Computed values

| compound | space group | system | theory | remark | result |
|---|---|---|---|---|---|
| HO2⁻ oxidation of the Si-Si bond in SiF3-Si(GeH3)3, a cluster model of SiGe, in water | - | 3 extra explicit H2O, [etchant] = 1 M, multistep oxidation pathway | LC-ωPBE-D3(BJ)/SMD//B3LYP-D4 | this method missed its lab check; no saddle was found, so a constrained structure stands in for it | Gibbs free energy change at 25 °C from the separated reactants to transition state 1 (Si-O bond-forming step) 30.9 kJ/mol |
| RhSi | Pnma, orthorhombic | Ti(Rh) defect, chemical-potential range limited by precipitation of the pure elements or by vacancies forming spontaneously, without other compounds as competing phases | PBEsol on r2SCAN geometries | not checked against measurements | solution energy of Ti under Rh-rich conditions, relative to bulk Ti 1.09 eV; solution energy of Ti under Si-rich conditions, relative to bulk Ti -0.68 eV |
| amorphous multicomponent oxide with In, Ga and Zn cations in a mole ratio of 3:1:2 | - | 15 O atoms (those within 4 Å of the defect) at an O vacancy holding one H (charge -1; as H on metal; the missing O was bonded to 1 In and 2 Zn; nearest metals Zn at 1.8 Å, In at 1.9 Å, Zn at 1.9 Å, In at 3.1 Å and Ga at 3.5 Å) | r2SCAN meta-GGA | not checked against measurements; a learned potential made the glass; it may ionize in a larger cell; metals trap two of the electrons, and in HSE06 such forms are almost never as stable as charge +1; without the cell's charged background, about 0.2 eV higher per unit of positive charge | average O 1s XPS binding-energy shift (initial-state approximation, referenced to the same atoms without the defect) -0.10 eV |
| HfZrO4 | Pc, monoclinic | H(i)-Sc(Hf) complex, polar orthorhombic phase, Hf and Zr in alternate (001) planes, charge -1, spin 1/2, about C1 symmetry, nucleus: Hf with 7 O at 2.04 to 2.28 Å and 1 H at 2.42 Å, 3.36 Å from the atom with the most spin | DD-PBE0 on HSE06 geometries | hardly checked against measurements for such a metal; this charge is never the stable one; the isotropic part lacks core polarization | Hf-177 isotropic HFCC -9.80 MHz; ¹⁷⁷Hf anisotropic hyperfine parameter b (A∥ = a + 2b) 1.39 MHz |